{"compound": "Ge3Te4", "space_group": "R-3m, no. 166", "method": "HSE06 hybrid DFT", "remark": "doubtful", "near-Fermi-level density of states (DOS, window half-width ≈ 0.2 eV) [states/eV per atom]": 0.436}
{"compound": "Ir3MoTi4", "space_group": "I4/mmm, no. 139", "method": "DFT-LDA", "near-Fermi-level density of states (DOS, window half-width ≈ 0.2 eV) [states/eV per atom]": 0.556}
{"compound": "Ga3VTi4(100) surface", "space_group": "I4/mcm, no. 140", "system": "d_slab = 10.0 Å", "method": "DFT (PBEsol)", "near-Fermi-level density of states (DOS, window half-width ≈ 0.2 eV) [states/eV per atom]": 1.119, "spin polarization P close to the Fermi level [%]": 0.47, "maximum site-projected spin moment [μB]": 0.588}
{"compound": "SnGeIn4Te8", "space_group": "C2/m, no. 12", "system": "isolated sheet, layer count 1", "method": "r2SCAN+rVV10", "near-Fermi-level density of states (DOS, window half-width ≈ 0.2 eV) [states/eV per atom]": 0.255}